DFT results

HSE06@PBE run on GeSi3H, sheet, with Br for the outermost H finished: CBM depth below vacuum = 4.51 eV
GGA-PBEsol run on yttrium tantalate (YTaO4) in P2_1/c, no. 14, (010) face, 9.9 Å film finished: CBM depth below vacuum = 3.77 eV
r2SCAN+D3(BJ) run on WSeTe in P-3m1, no. 164, isolated sheet, 4 layers finished: CBM depth below vacuum = 3.40 eV
GGA-PBEsol run on WMo2S3Se3 in Cm, no. 8, isolated sheet, 1 layer (remark: doubtful) finished: CBM depth below vacuum = 3.78 eV
BLYP run on wurtzite cadmium(II) oxide, (11-20) face, 7.3 Å film finished: CBM depth below vacuum = 4.99 eV
r²SCAN run on In4NP3 in R3m, no. 160, (11-20) face, 4.1 Å film finished: CBM depth below vacuum = 3.78 eV
GGA-PBEsol run on K4ZnCSe in R3m, (11-20) surface, 5.5 Å film finished: CBM depth below vacuum = 0.86 eV
GGA-PBE run on lead(II) sulfite (PbSO3) in P2_1/m, no. 11, (010) face, 10.8 Å film finished: CBM depth below vacuum = 3.11 eV
GGA-PBEsol run on zinc-blende TiC in F-43m, (110) surface, 11.6 Å film finished: CBM depth below vacuum = 3.41 eV
GGA-PBEsol run on hafnium ditelluride (HfTe2) in Fd-3m, no. 227, (001) face, 8.4 Å film finished: CBM depth below vacuum = 5.02 eV
HSE06@PBE run on lead difluoride (PbF2) in P4_12_12, no. 92, (001) face, 12.1 Å film finished: CBM depth below vacuum = 2.02 eV
LDA run on Bi3SbTe6 in Cm, no. 8, isolated sheet, 2 layers finished: CBM depth below vacuum = 4.72 eV
GGA-PBE run on strontium fluoride (SrF2), slab cut parallel to the (110) plane, about 8 Å thick, with Ca for the outermost Sr finished: CBM depth below vacuum = 1.23 eV
AM05 run on In2GaAlN4 in Cm, no. 8, (010) face, 5.0 Å film finished: CBM depth below vacuum = 4.42 eV
TPSS run on ordered LiCl0.5Br0.5 in P4/mmm, no. 123, (110) face, 5.3 Å film finished: CBM depth below vacuum = 1.45 eV
HSE run on ordered KCl0.5Br0.5 in R-3m, no. 166, (11-20) face, 9.2 Å film finished: CBM depth below vacuum = 1.43 eV
PBEsol+D3 run on MgZn3S2Se2 in P3m1, no. 156, (11-20) face, 6.0 Å film finished: CBM depth below vacuum = 3.20 eV
GGA-PBE run on PbCdSSe in P3m1, no. 156, (11-20) face, 8.1 Å film finished: CBM depth below vacuum = 3.96 eV
GGA-PBEsol run on SnGeSTe in R3m, (11-20) surface, 6.2 Å film finished: CBM depth below vacuum = 4.17 eV
GGA-PBE run on zinc-blende Sn0.5Ge0.5, (110) face, 8.8 Å film, hydrogen-capped finished: CBM depth below vacuum = 3.97 eV
GGA-PBEsol run on Cu2GaBSe4 in I-4, no. 82, (100) face, 10.8 Å film finished: CBM depth below vacuum = 5.02 eV
LDA run on theta-Al2O3 in C2/m, (001) surface, 5.4 Å film finished: CBM depth below vacuum = 3.72 eV; vs measured: Al2O3 (phase not stated): electron affinity = 1.92 eV
PBEsol+D3 run on rutile-type calcium bromide, (001) face, 4.4 Å film finished: CBM depth below vacuum = 2.60 eV
PBE0@PBE run on CdZn3S2Se2 in P3m1, no. 156, (11-20) face, 10.0 Å film finished: CBM depth below vacuum = 3.46 eV